- Co$_{2}$PtNi in #51, pressure: 2 GPa: DFT-r2SCAN magnetic moment 1.21 μB/atom
- ordered Mg$_{0.25}$Cd$_{0.75}$O in #47, biaxially strained by +3% in the (001) plane, cell otherwise fixed: DFT-HSE06 calculated lowest direct bandgap 1.197 eV, average in-plane stress (tensile positive) 8.726 GPa
- Cu$_{2}$O in #136: DFT-HSE06 (remark: doubtful: it includes the strain energy of another functional's geometry) heat of formation -0.26 eV per atom; vs measured: Cu2O (Pn-3m): formation enthalpy = -173.1 kJ/mol, or -0.59802 eV/atom (298.15 K)
- Al$_{5}$NPSb$_{3}$ in #8: DFT-r2SCAN calculated VBM–CBM gap 0.00 eV
- YbScRh2Te2 in P-4m2, +1% biaxial strain in the (001) plane, other dimensions held: DFT-HSE06 (remark: 4f levels left out) calculated VBM–CBM gap 0.00 eV
- AuAgPd$_{2}$In$_{2}$ in #156: DFT-HSE06 density of states within about 0.2 eV of the Fermi energy 0.287 states/eV per atom
- AlLiSe2 in I-42d: DFT-r2SCAN heat of formation -1.28 eV per atom
- RhSnTe in #14, (010) biaxial strain, ε = -3%: DFT-PBEsol atomic volume 21.1 Å3/atom
- MgAu2CoC in P4/mmm, on the lattice of MgRh2CoC: DFT-HSE06 density of states within about 0.2 eV of the Fermi energy 0.134 states/eV per atom, spin polarization near E$_{F}$ -20.31 %, elastic stiffness constant C$_{11}$ 593.1 GPa, elastic stiffness constant C$_{12}$ 240.5 GPa, elastic stiffness constant C$_{13}$ 134.0 GPa, elastic stiffness constant C$_{33}$ 324.4 GPa
- Pt$_{3}$Se$_{4}$Te$_{2}$ in #8: DFT (LDA) density of states within about 0.2 eV of the Fermi energy 0.333 states/eV per atom
- SnPt$_{2}$Se$_{6}$ in #12, uniaxial strain ∥ [010]: +0.5%: r2SCAN+D3(BJ) m$_{e}$* 0.42 mₑ
- MgPbSSe in #160: DFT-PBEsol (remark: doubtful) ε(0) 39.4